{"formula": "yttrium silicide Y3Si2", "sg": "P4/mbm", "xc": "optB86b-vdW", "ρ [g/cm3]": 4.59, "decomposition energy (negative if stable) [meV atom⁻¹]": 21, "Fermi-level density of states [per eV per atom]": 0.92}